Calculated properties

Formula & Space group & Functional & Result \\
\hline
NiSc$_{2}$SnO$_{6}$ (nickel scandium tin oxide) & R3 & r2SCAN+U & AFM ordering temperature (T$_{N}$) 5.4 K; T$_{MFA}$ 7.2 K; paramagnetic Curie–Weiss temperature -4.8 K; bandwidth of the spin-wave dispersion 2.0 meV; maximum magnon velocity v$_{max}$ 1.1 km s⁻¹; minimum spin-wave velocity 0.62 km s⁻¹ \\
Sc-Rh-Zn-Al compound Sc$_{2}$Rh$_{4}$ZnAl & P4/mmm & r2SCAN & scandium 3d density of states at the Fermi energy per eV per scandium atom 0.32; rhodium 4d density of states at the Fermi energy per eV per rhodium atom 0.25; zinc 3d density of states at the Fermi energy per eV per zinc atom 0.007; aluminum 3p density of states at the Fermi energy per eV per aluminum atom 0.32 \\
SiTe$_{2}$ & I$\bar{4}$2d & r2SCAN+rVV10 & electric field gradient (EFG) V$_{zz}$ at silicon nuclei 0.73 ×10²¹ V/m²; η$_{Q}$(Si) 0.00; electric field gradient (EFG) V$_{zz}$ at tellurium nuclei -56.2 ×10²¹ V/m²; η$_{Q}$(Te) 0.55 \\
Sc$_{3}$GeSe$_{2}$ & Immm & r2SCAN & ⟨ε$_{2}$^inter⟩ (800–2500 nm) 4.1 \\
TaPt4Zn3 & P4/mmm & r2SCAN & small-sphere absorption in water over the 400–700 nm range 17 μm²/μm³; small-sphere absorption in water over the 700–1350 nm range 4.2 μm²/μm³ \\
RbIBr$_{4}$ & C2/c & r2SCAN+rVV10 & mean Bader charge on rubidium atoms 0.87 e; mean Bader charge on iodine atoms 0.81 e; mean Bader charge on bromine atoms -0.42 e \\
Co-Pt compound Co$_{2}$Pt & C2/m & r2SCAN & net spin moment 1.46 Bohr magnetons per atom \\
YRhGa & Pnma & r2SCAN & Ga quadrupolar coupling magnitude 22.1 MHz; highest nuclear quadrupole resonance frequency of gallium 12.3 MHz \\